We ran r2SCAN on Al on Si's site next to interstitial F in alpha-quartz SiO2 (P3221) (net spin 1 μB at charge -1 and 0 μB at charge -2) (remark: it has rearranged away from the named sites; the pair isn't bound at some charges; other motions may carry the capture; such barriers missed their lab check, and real ones can be far lower) and found that its Marcus activation energy for hole capture by the defect in charge state -2 is 0.22 eV.